Simulation summary

* Hg6Se5Te in P-3m1, #164: DFT-PBEsol (remark: doubtful) D(E) averaged from about 0.4 eV below to about 0.4 eV above E_F 0.396 states/eV per atom